DFT results

When the band of the antisymmetric C-H stretch of CH3 bonded to C (the lower in wavenumber of 2 such; 2 modes per cell) at the reacting site after the step O-H* + Hf(MeCp)2Me(OMe) → O-Hf(MeCp)2(OMe)* + CH4 on hydroxylated α-cristobalite SiO2(101) (single silanols, 4.9 OH/nm²) (1.6 nm² surface cell) is calculated with PBEsol (remark: not checked against measurements; the product may have lower forms), the IR intensity per cell with the field normal to the surface is 2.9 km/mol.
When the band of the symmetric C-H stretch of CH2 bonded to C and N (one mode per cell) at the reacting site after the step Si-H* + Hf(NEtMe)4 → Si-Hf(NEtMe)3* + HNEtMe on Si(100)-(2×1), with one H on each dimer atom (1.2 nm² cell) is calculated with r²SCAN+rVV10 (remark: not checked against measurements; this method's intensities are noisy on Si and Ge, and weak ones by twofold or more; the product may have lower forms), the IR intensity per cell with the field normal to the surface is 5.8 km/mol.
We ran PBEsol on the band of the symmetric N-H stretch of weakly hydrogen-bonded NH2 bonded to Si (one mode per cell) at the reacting site after the step N-H* + SiMe2(NMe2)2 → N-SiMe2(NMe2)* + HNMe2 on β-Si3N4(0001) (NH2: 6.0 nm⁻², NH: 6.0 nm⁻²) (1.5 nm² surface cell) (remark: not checked against measurements; the product may have lower forms) and found that its IR intensity per cell with the field normal to the surface is 33 km/mol.